Simulation summary

[PET-MAD-S 1.6 (machine-learned potential)] Ti2SiN in No. 194: C44 = 150.4 GPa, ν_VRH = 0.244, polycrystalline longitudinal sound velocity = 8.152 km s⁻¹, polycrystalline transverse sound velocity = 4.742 km s⁻¹, elastic Debye temperature θ_D = 676.7 K
[WC] TiSiC2 in No. 156, P = 3 GPa: atomic volume = 11.4 A^3/atom
[HISS] MgPd2 in Fd-3m: theoretical bandgap = 0.00 eV
[r2SCAN] CoAuBi3 in P21/m, -1% biaxial strain in the (001) plane: DOS within ~0.2 eV of E_F = 0.547 states/eV per atom, strain energy = 1.390 meV/atom, half-trace of the in-plane stress tensor (compression negative) = -0.869 GPa
[r2SCAN] CrIr5 in No. 65: spin polarization near E_F = 22.97 %
[PBEsol] In2Ga2Sb3As in No. 156, biaxial ε_∥ = +3%, (0001) plane: atomic volume = 31.4 A^3/atom
[r2SCAN] Cr2Ru3Ir3 in No. 69 (remark: doubtful): net magnetic moment μ = 0.21 μB/atom
[r2SCAN] MgZn2Ge3 in No. 65: atomic volume = 17.4 A^3/atom
[HISS] TaOsFeZn in Imm2: net magnetic moment μ = 0.75 μB/atom
[HSE06] CaZrCl6 in No. 225: density = 2.025 g/cm^3, average nearest-neighbour interatomic distance = 2.496 Å, unit-cell parameter a = 10.41 Å, mean distance d_avg of the 2 nearest atoms from the Cl site = 2.603 Å
[rSCAN] WHf3Se8 in No. 187, constrained to the WHf3S8 lattice: DOS within ~0.4 eV of E_F = 0.191 states/eV per atom
[r2SCAN] Hg2Cu3 in No. 12: lowest ω_opt(Γ) (< 0 if imaginary) = 43.99 1/cm
[r2SCAN] SnGeSSe in No. 160: theoretical bandgap = 0.40 eV
[OFR2] SrMg3Ag2 in No. 191: DOS within ~0.2 eV of E_F = 0.524 states/eV per atom
[PBEsol] HfTi4MoN6 in No. 123: C33 = 636.3 GPa, C44 = 123.2 GPa, ν_VRH = 0.268, polycrystalline longitudinal sound velocity = 8.157 km s⁻¹, polycrystalline transverse sound velocity = 4.590 km s⁻¹, elastic Debye temperature θ_D = 710.3 K
[PBEsol] AgLu2AsSe2 in No. 119: lowest ω_opt(Γ) (< 0 if imaginary) = 15.78 1/cm, mean clamped-ion dielectric constant = 6.896, polarization-averaged long-wavelength refractive index = 2.626
[HSE06] Li3AgGe2O6 in No. 4: average bond length from Ag to its 2 closest atoms = 2.305 Å, average bond length from Li to its 2 closest atoms = 2.011 Å
[PBEsol] ZrCuGaAl in No. 47: DOS within ~0.2 eV of E_F = 0.368 states/eV per atom, average electron speed at the Fermi level = 5.690 10⁵ m/s, Hill-averaged shear modulus G_H = 75.01 GPa, Young's modulus (Voigt–Reuss–Hill average) = 186.9 GPa, ν_VRH = 0.246, polycrystalline longitudinal sound velocity = 5.804 km s⁻¹
[LDA] Zr4CdSiC2 in No. 187, constrained to the Zr4InSiC2 lattice: DOS within ~0.2 eV of E_F = 0.533 states/eV per atom
[LDA] KNa2As in No. 225: lowest ω_opt(Γ) (< 0 if imaginary) = 105.2 1/cm
[r2SCAN] TlInSeCl6 in No. 82, [001] axis strained by -2.4%, remaining dimensions unchanged: strain energy = 1.442 meV/atom, uniaxial stress (+ tensile, − compressive) = -0.735 GPa
[BEEF-vdW] ScCo3B in No. 221: theoretical bandgap = 0.00 eV
[M11-L] Ag2Zn in I4/mmm, +2.4% biaxial strain in the (100) plane: DOS within ~0.2 eV of E_F = 0.290 states/eV per atom, average electron speed at the Fermi level = 11.38 10⁵ m/s
[PBEsol] LiHfPtIn in No. 216: atomic volume = 16.7 A^3/atom
[r2SCAN] YRh4CuGa2 in No. 123: enthalpy of formation = -0.64 eV/atom
[PBEsol] HfS in No. 194: atomic volume = 16.5 A^3/atom
[BEEF-vdW] HfTaVSi6 in No. 3: DOS within ~0.2 eV of E_F = 0.273 states/eV per atom
[r2SCAN] BaMgCu2Si2 in No. 164: phonon-induced electrical resistivity parallel to the basal plane at 300 K = 21.42 uOhm cm, phonon-limited electrical resistivity ρ_c at 300 K = 46.36 uOhm cm, λ = 0.566, mean free path l_e of conduction electrons at 300 K = 6.239 nm
[PET-MAD-S 1.6 (machine-learned potential)] Si3GeC6 in No. 8, biaxial ε_∥ = +0.75%, (100) plane (remark: without LO-TO splitting): highest optical phonon frequency at Γ = 971 1/cm
[PBEsol] MgCd2Zn2S5 in No. 44, biaxial ε_∥ = +1%, (001) plane (remark: without LO-TO splitting): highest optical phonon frequency at Γ = 377 1/cm
[r2SCAN] CdInAsS in R3m (remark: without LO-TO splitting): highest optical phonon frequency at Γ = 273 1/cm
[LDA] Na2Al2SSe3 in No. 5: enthalpy of formation = -1.09 eV/atom